monoclinic Pa3Pd7P4 (112) surface in C2/m, No. 12 / DFT (r2SCAN) / work function: 3.9 eV
Hf2Ti3N4 in P-3m1, (10-12) surface / DFT (r2SCAN) / work function: 2.8 eV
tetragonal ditantalum boride (112) surface in I4/m, No. 87 / DFT (r2SCAN) / work function: 3.5 eV
tetragonal W5Ge3 (110) surface in I4/mcm, No. 140 / DFT (r2SCAN) / work function: 4.7 eV
HfTa2B4 in Immm, (100) surface / DFT (r2SCAN) / work function: 4.0 eV
hexagonal KZnP (0001) surface in P6_3/mmc, No. 194 / r2SCAN+rVV10 / work function: 1.4 eV
monoclinic Cu2IrO5 (10-1) surface in C2/c, No. 15 / DFT (r2SCAN) / work function: 6.4 eV
monoclinic Zr2Ti3Si4 (11-3) surface in P2_1/c, No. 14 / DFT (r2SCAN) / work function: 3.8 eV
orthorhombic Gd3Pt4Zn4 (011) surface in Immm, No. 71 / DFT (r2SCAN) / work function: 3.3 eV
orthorhombic Ti3GaC (011) surface in Cmcm, No. 63 / DFT-PBEsol / work function: 3.8 eV
SrPdCd4 in Pmma, (211) surface / DFT (r2SCAN) / work function: 3.5 eV
cubic FeGa4 (321) surface in Im-3m, No. 229 / DFT (r2SCAN) / work function: 4.3 eV